Crystal; Method; Remark; Result
isolated Ge adatom on Cu(100); RPBE; the same calculation in r2SCAN+rVV10 missed its lab check on barriers; "adatom migration barrier for hopping in the most favorable direction 0.635 eV; adatom–substrate atom exchange barrier 0.641 eV"
a single N adatom on Rh(100); RPBE; the same calculation in r2SCAN+rVV10 missed its lab check on barriers; adatom migration barrier for hopping in the most favorable direction 0.424 eV
single W adatom on Ge-substituted Ru(0001) (Ge in 1/4 of the top layer); r2SCAN+rVV10; "not checked against measurements; the slab's magnetism may be an artefact; the added element's arrangement is assumed"; "adatom migration barrier for hopping in the most favorable direction 0.786 eV; adatom–substrate atom exchange barrier 1.045 eV"